DFT results

Cd<sub>2</sub>ZnBe<sub>2</sub>SSe<sub>4</sub> (Cm, No. 8) by LDA → hole effective mass (harmonic mean over directions) 0.702 m_0
PbHg<sub>2</sub>BeS<sub>4</sub> (P-42m, No. 111) by r²SCAN (remark: doubtful) → hole effective mass (harmonic mean over directions) 0.612 m_0
Bi<sub>2</sub>Te<sub>3</sub> (R3m, No. 160), freestanding sheet, 1 layer by LDA → hole effective mass (harmonic mean over directions) 0.224 m_0
MoWTe<sub>4</sub> (Cmm2, No. 35), freestanding sheet, 1 layer by rev-vdW-DF2 → hole effective mass (harmonic mean over directions) 0.518 m_0
Al<sub>3</sub>Ga<sub>2</sub>PAs<sub>4</sub> (Imm2, No. 44) by LDA → hole effective mass (harmonic mean over directions) 0.192 m_0
Ag<sub>2</sub>BaGeSeS<sub>3</sub> (Cm, No. 8) by r²SCAN → hole effective mass (harmonic mean over directions) 0.526 m_0
Nb<sub>2</sub>Pb<sub>3</sub>O<sub>8</sub> (R-3m, No. 166) by GGA-PBEsol → hole effective mass (harmonic mean over directions) 0.867 m_0
TeAsCl (P3m1, No. 156) by MS0 → hole effective mass (harmonic mean over directions) 0.775 m_0
TiInAg<sub>3</sub>Se<sub>4</sub> (P-43m, No. 215) by LDA → hole effective mass (harmonic mean over directions) 0.568 m_0
Ba<sub>4</sub>SbBr<sub>5</sub> (C2/m, No. 12) by r²SCAN (remark: doubtful) → hole effective mass (harmonic mean over directions) 1.700 m_0
V<sub>4</sub>Bi<sub>2</sub>GaAlO<sub>16</sub> (P1, No. 1) by r²SCAN (remark: doubtful) → hole effective mass (harmonic mean over directions) 1.587 m_0
Zn<sub>4</sub>Be<sub>2</sub>TeSe<sub>5</sub> (Cm, No. 8) by GGA-PBEsol → hole effective mass (harmonic mean over directions) 0.292 m_0, VRH shear modulus G 31.87 GPa, VRH Young's modulus 82.20 GPa, frequency of the highest optical mode at Γ in the computed cell 497.8 cm^-1, enthalpy of mixing ΔH<sub>mix</sub> from the P3m1 end members BeZn<sub>2</sub>Te<sub>3</sub> and BeZn<sub>2</sub>Se<sub>3</sub> 29.66 meV per atom, ν (Hill average) 0.290
Pb4SSe2Te (C2/m) by GGA-PBEsol (remark: doubtful) → hole effective mass (harmonic mean over directions) 0.110 m_0
Ge2PtS2Te2 (C2/m), sheet, 2 layers by rVV10 → hole effective mass (harmonic mean over directions) 0.538 m_0
SnAg<sub>2</sub>Sc<sub>2</sub>S<sub>6</sub> (C2/m, No. 12) by r²SCAN+rVV10 → hole effective mass (harmonic mean over directions) 0.658 m_0
InCuS<sub>2</sub> (Pnma, No. 62) by GGA-PBEsol (remark: doubtful: the gap is so narrow that the bands may be inverted) → hole effective mass (harmonic mean over directions) 0.812 m_0 [expt.: InCuS2 (roquesite, I-42d): hole mass 1.3 m_e (Hall effect)]